Calculated properties

compound; symmetry; system; method; share of the lattice thermal conductivity that is tunnelling between modes at 300 K by the Boltzmann equation in HSE06, with one element's mass changed [%]; share of the heat-carrying phonons' scattering that is by four-phonon collisions at 300 K by the Boltzmann equation in HSE06, with one element's mass changed [%]; free path beyond which half of the heat is carried at 300 K by the Boltzmann equation in HSE06, with one element's mass changed [nm]; lattice thermal conductivity along a at 300 K by the Boltzmann equation in HSE06, with one element's mass changed [W/(m K)]; lattice thermal conductivity along b at 300 K by the Boltzmann equation in HSE06, with one element's mass changed [W/(m K)]; lattice thermal conductivity along c at 300 K by the Boltzmann equation in HSE06, with one element's mass changed [W/(m K)]
scheelite calcium tungstate; -; temperature: 300, mass of: Ca, mass: 87.6; Boltzmann equation in the hybrid HSE06, with Ca's mass set to 87.6; 14.05; 6.2; 5.4; 2.37; 2.37; 2.33
Ga₄GeO₇; Pmn2₁, #31; temperature: 300, mass of: Ge, mass: 118.7; Boltzmann equation in the hybrid HSE06, with Ge's mass set to 118.7; 9.50; 25.4; 31.6; 2.70; 3.84; 3.87
ordered Mg₀.₂Hg₀.₈Te; I4̄, #82; temperature: 300, grain: 20, mass of: Mg, mass: 200.6; Boltzmann equation in the hybrid HSE06, with Mg's mass set to 200.6; 7.17; 39.1; 84.1; 1.33; 1.33; 1.25
AlZn₂AgS₄; I4̄2m, #121; temperature: 300, mass of: Zn, mass: 112.4; Boltzmann equation in the hybrid HSE06, with Zn's mass set to 112.4; 1.82; 20.5; 175.1; 5.65; 5.65; 4.17
ordered Mg₀.₇₅Zn₀.₂₅Te; P4̄3m, #215; temperature: 300, grain: 20, mass of: Zn, mass: 200.6; Boltzmann equation in the hybrid HSE06, with Zn's mass set to 200.6; 1.60; 14.3; 109.2; 6.18; 6.18; 6.18
AlHg₂CuSe₄; I4̄, #82; temperature: 300, mass of: Hg, mass: 112.4; Boltzmann equation in the hybrid HSE06, with Hg's mass set to 112.4; 7.29; 26.8; 111.3; 1.51; 1.51; 1.49
HgK₂Se₂; I4/mmm, #139; temperature: 300, mass of: K, mass: 133.0; Boltzmann equation in the hybrid HSE06, with K's mass set to 133; 7.39; 25.1; 11.0; 0.91; 0.91; 0.79
lithium calcium germanate; I4̄2m, #121; temperature: 300, mass of: Ca, mass: 137.3; Boltzmann equation in the hybrid HSE06, with Ca's mass set to 137.3; 6.26; 11.8; 45.4; 5.19; 5.19; 3.86
zircon-type LuVO4; I41/amd; temperature: 300, grain: 20, mass of: Lu, mass: 45.0; Boltzmann equation in the hybrid HSE06, with Lu's mass set to 45; 6.22; 8.8; 17.1; 8.42; 8.42; 10.97
Mg2InSbN4; Pmn21; temperature: 300, mass of: Sb, mass: 74.9; Boltzmann equation in the hybrid HSE06, with Sb's mass set to 74.9; 0.32; 2.8; 346.9; 50.65; 37.09; 46.05
ordered AlSb₀.₅P₀.₅; I4̄2d, #122; temperature: 300, mass of: P, mass: 121.8; Boltzmann equation in the hybrid HSE06, with P's mass set to 121.8; 0.38; 22.5; 249.1; 62.36; 62.36; 55.07
MgCdGe2P4; I-4; temperature: 300, grain: 20, mass of: Cd, mass: 24.3; Boltzmann equation in the hybrid HSE06, with Cd's mass set to 24.3; 0.56; 7.3; 244.8; 23.12; 23.12; 26.53
GaInAg₂S₄; I4̄, #82; temperature: 300, mass of: In, mass: 65.4; Boltzmann equation in the hybrid HSE06, with In's mass set to 65.4; 8.31; 29.0; 45.0; 1.35; 1.35; 1.27
ordered Mg₀.₅Hg₀.₅Te; I4̄2d, #122; temperature: 300, mass of: Mg, mass: 200.6; Boltzmann equation in the hybrid HSE06, with Mg's mass set to 200.6; 4.30; 32.7; 87.6; 1.97; 1.97; 1.88
GaMg₂PN₄; Pmn2₁, #31; temperature: 300, mass of: P, mass: 74.9; Boltzmann equation in the hybrid HSE06, with P's mass set to 74.9; 0.49; 1.8; 230.4; 49.97; 36.10; 53.85
AlGaCu₂S₄; I4̄, #82; temperature: 300, mass of: Al, mass: 69.7; Boltzmann equation in the hybrid HSE06, with Al's mass set to 69.7; 1.68; 13.4; 187.5; 8.51; 8.51; 9.41
GaLuO₃; P6₃cm, #185; temperature: 300, mass of: Ga, mass: 114.8; Boltzmann equation in the hybrid HSE06, with Ga's mass set to 114.8; 5.00; 3.0; 133.1; 12.06; 12.06; 15.44
ZrNa₂Te₃; C2/m, #12; temperature: 300, mass of: Zr, mass: 12.0; Boltzmann equation in the hybrid HSE06, with Zr's mass set to 12; 26.06; 17.4; 9.3; 1.14; 1.02; 0.70
CuYBaS₃; Cmcm, #63; temperature: 300, mass of: Y, mass: 45.0; Boltzmann equation in the hybrid HSE06, with Y's mass set to 45; 7.51; 10.3; 13.1; 3.33; 1.72; 1.90
HfCuKSe₃; Cmcm, #63; temperature: 300, mass of: Hf, mass: 91.2; Boltzmann equation in the hybrid HSE06, with Hf's mass set to 91.2; 12.39; 14.8; 10.7; 2.53; 0.51; 2.21
ordered Sc₀.₂₅Al₀.₇₅N; Cm, #8; temperature: 300, mass of: Sc, mass: 69.7; Boltzmann equation in the hybrid HSE06, with Sc's mass set to 69.7; 0.16; 1.7; 149.7; 62.96; 92.88; 61.56
Cd4SeS3; R3m; temperature: 300, mass of: Cd, mass: 65.4; Boltzmann equation in the hybrid HSE06, with Cd's mass set to 65.4; 2.00; 24.0; 139.5; 9.99; 9.99; 8.46
CaCl2-type platinum dioxide; -; temperature: 300, grain: 20, mass of: O, mass: 64.0; Boltzmann equation in the hybrid HSE06, with O's mass set to 64; 0.54; 5.0; 46.4; 21.80; 21.96; 34.87
ordered ZnTe₀.₇₅S₀.₂₅; P4̄3m, #215; temperature: 300, mass of: S, mass: 16.0; Boltzmann equation in the hybrid HSE06, with S's mass set to 16; 1.52; 16.6; 148.7; 10.55; 10.55; 10.55